According to DFT (r2SCAN), interstitial C near the SiO2/4H-SiC interfaces on both polar faces (model 3) (4.8 Å into a-SiO2 from interface 1 (Si-face 4H-SiC(0001)/SiO2), coordinated by 1 O and 1 Si in charge state +2, by 1 O and 2 Si in charge state -2) (remark: one site in one model; shallow levels aren't counted; includes a wider rearrangement of the stack; the defect moves or rebonds away from this site; its depth differs with its charge) has a favoured charge state with the Fermi energy at the 4H-SiC VBM of 2 e and a stable charge q for a Fermi energy at the 4H-SiC conduction-band edge of 0.00 e.